compound; symmetry; system; functional; remark; isotropic ¹⁷O hyperfine coupling a [MHz]; axial ¹⁷O hyperfine coupling b (A∥ = a + 2b) [MHz]
monoclinic HfO2; P21/c; Tc on Hf's site, charge +1, spin 1, about C1 symmetry, nucleus: O with 1 Tc at 2.13 Å, 3 Hf at 2.19 to 2.27 Å and 2 O at 2.42 to 2.44 Å, 2.13 Å from the atom with the most spin; r²SCAN on HSE06 geometries; in a test radical the isotropic part was over 25% off the all-electron value; 0.46; 3.04